Computed values

hydrogen interstitial (H_i) in amorphous In-Sn oxide with In:Sn = 9:1
functional: r²SCAN
remark: a learned potential made the glass; not checked against measurements; leaves out levels buried in the valence band; some of its traps are shallow in r2SCAN, and may ionise in a larger cell
SD of the filled KS defect eigenvalue over sites, q = -1, OH plus trapped electron pair: 0.32 eV

an O vacancy in amorphous Ga-Sn-Zn oxide (Ga:Sn:Zn = 1:2:4)
functional: DD-PBE0
remark: a learned potential made the glass; leaves out levels buried in the valence band; some of its traps are shallow in r2SCAN, and may ionise in a larger cell
standard deviation over sites of the occupied Kohn-Sham defect level, charge 0: 0.38 eV

one H sitting in an O vacancy of amorphous In-Si oxide having In:Si = 5:1
functional: r²SCAN
remark: a learned potential made the glass; not checked against measurements; leaves out levels buried in the valence band; some of its traps are shallow in r2SCAN, and may ionise in a larger cell
standard deviation over sites of the occupied Kohn-Sham defect level, charge -1: 0.27 eV